Calculated properties

compound; functional; remark; log10 of the forward rate constant in s⁻¹ (200 °C); log10 of the forward rate constant in s⁻¹ (300 °C); log10 of the forward rate constant in s⁻¹ (400 °C)
cyclo[C(CH2CH3)(SiI3)CHCHCHCH]* dissociation to (EtCp)* and SiI3* over Ru/Si-terminated RuSi(110) in the CsCl structure; harmonic transition-state theory on RPBE//rev-vdW-DF2; "a lower path, on which other bonds change too, may exist; only an estimate, as no saddle converged; the reactant is unbound in this method, so this means little"; -1.2; 1.2; 2.8